Simulation summary

formula; case; theory; remark; adsorption energy E_ads (negative = bound) [eV]
Ru(acac)2(CO)2 adsorbed on Ru(10-15) precovered with 5.9 Si per nm²; 1.69 nm² cell, acac: acetylacetonate; rev-vdW-DF2; this method missed its lab check on clean surfaces; -1.87